With GGA-PBEsol, we obtain for the point defect Te_{Ta} in M-yttrium tantalate in No. 15 (substituted fraction x = 1/4) a net spin moment of the cell of 1 μB and a largest spin moment on one atom of 0.156 μB.